Computed values

orthorhombic NiSn2 [No. 62], (0 1 0)-oriented surface, film thickness 8.0 Å
functional: HISS
work function: 4.56 eV

hexagonal Zr3In [No. 194], (0001)-oriented surface, film thickness 10.3 Å
functional: HSEsol
work function: 4.07 eV